DFT results

Calculations on conversion of the ring species cyclo[C(CHCH3)CHCHCHCH]* to cyclo[C(CHCH2)CHCHCHCH]* with release of H* onto Al/Co-terminated CoAl(110) with harmonic transition-state theory on RPBE//rev-vdW-DF2 yield a lg(k_fwd/s⁻¹) at 200 °C of 7.8, a lg(k_fwd/s⁻¹) at 300 °C of 8.5, a lg(k_fwd/s⁻¹) at 400 °C of 9.1, a log10 of the reverse rate constant in s⁻¹ at 300 °C, per site at unit coverages of 5.8 and a log10 of the reactive sticking probability at 300 °C of -3.4. Calculations on polar orthorhombic (Pca21) ZrO2 with Sr on 3.12% of the cation sites and W on 3.12% of the cation sites (zero stress, one Zr30SrWO64 special quasirandom structure (SQS)) with r2SCAN (remark: not checked against measurements) yield a mean high-frequency relative permittivity of 5.05. With PBE0-D3(BJ)//ωB97X-D3(BJ), we obtain for electron-impact ion-pair formation from gas-phase TiBr4 giving TiBr3⁺ and Br⁻ (remark: not checked against measurements) an E_th (thermochemical, 0 K) of 8.58 eV. With transition-state theory on rev-vdW-DF2//r²SCAN+rVV10 (no better than guessing on published processes), we obtain for the initial uptake of MoO2Cl2 after the inhibitor (dimethylamino)trimethylsilane (100 Pa; a full layer wherever it stays) on Pt(111) (clean) vs. a-HfO2 (6.7 OH nm⁻²) (at 10 Pa precursor) (remark: this method missed its lab check on sticking probabilities; first steps on ideal surfaces, not a film's selectivity; one patch of a glass that a learned potential made; the limits are for a further step that takes 1 s or no time; this approach missed its lab check on selectivity; uptake on Pt(111) may be too high) a lower bound on log10(r_uptake on Pt(111) / r_uptake on HfO2) at 250 °C of -5.5 and an upper bound for the uptake rate on Pt(111) relative to that on HfO2, as log10, at 250 °C of 5.0. Calculations on an ordered monolayer of the sulfonic acid C12H26O3S (R-SO3H → RSO3* + ½ H2, R = dodecyl) on clean copper (100) surface with r²SCAN+rVV10 on rev-vdW-DF2 geometries (remark: this kind of calculation missed its lab check) yield a surface coverage that minimizes the energy per molecule (out of 3.94, 4.51 and 5.26) of 4.51 molecules/nm². With optB88-vdW//rev-vdW-DF2, we obtain for Al(Me-amd)(CH3)2 adsorbed on Ni(111) (Me-amd: N,N'-dimethylacetamidinate) (remark: the same calculation in rev-vdW-DF2 missed its lab check on binding energies) an adsorption free energy in the harmonic approximation at 200 °C and 10 Pa of -0.24 eV, an adsorption free energy in the harmonic approximation at 300 °C and 10 Pa of 0.11 eV and an adsorption free energy in the harmonic approximation at 400 °C and 10 Pa of 0.44 eV. Calculations on a pair of substitutional copper (replacing aluminum) and interstitial nitrogen atoms in Al [Fm-3m] (108-site supercell, pair distance 2.00 Å, no shared host neighbors, N coordinated to 3 Al) with r2SCAN (remark: not checked against measurements) yield a binding energy of the complex (positive if association is favoured) of -0.576 eV. With r2SCAN, we obtain for an O atom (bonded to 1 In and 2 Ga; to 2 In and 1 Ga without the defect; 2.70 Å from the defect) at interstitial H (charge -1; as a hydroxyl; nearest metals Zn at 2.4 Å, Ga at 2.4 Å, Ga at 2.8 Å, Ga at 3.4 Å and Ga at 3.6 Å) in a-InGaZnO4 model prepared by cooling at 270 K/ps (remark: not checked against measurements; a learned potential made the glass; metals trap two of the electrons, and in HSE06 such forms are almost never as stable as charge +1; includes a lasting rearrangement of the glass; without the cell's charged background, about 0.2 eV higher per unit of positive charge; with the core hole its sign may differ) an O 1s binding energy shift without final-state effects, relative to the O average in the defect-free film of -0.51 eV and an O 1s BE shift (initial state only, same atom, defective minus pristine) of -0.48 eV.